compound & space group & system & theory & result \\
\hline
Cu3Ag17 & P1 & lithium atom occupying a silver lattice site (site 13 of 17), 1 in 34 & DFT-PBEsol & substitution energy -0.55 eV \\
Ti2Ni3Si4 & Cmce & (110) surface, 7.0 Å film & WC & work function φ 4.46 eV \\
AuCaAs & P-6m2 & - & HSE12s & average DOS within approximately ±0.2 eV of the Fermi level 0.196 states/eV per atom; ⟨vF⟩ 5.095 10⁵ m/s \\
TaS2 & R-3m & Pt substituting for Ta, 1 in 8 & DFT-HSE06 & average DOS within approximately ±0.4 eV of the Fermi level 0.387 states/eV per atom \\